Computed values

Q: What does r²SCAN+rVV10 give for a loss peak (mostly the O-H stretch of weakly hydrogen-bonded OH bonded to Si; the lower in wavenumber of 2 such) in the infrared difference spectrum (after less before, reacting groups only, field normal to the surface, 20 cm-1 line width) of the step O-H* + MoCl5 → O-MoCl4* + HCl on α-cristobalite SiO2(101) surface with 4.9 single silanol groups per nm² (1.6 nm² cell) (remark: such values missed their lab check in r2SCAN+rVV10; the product may have lower forms)?
A: The harmonic normal-mode frequency is 3698 cm-1.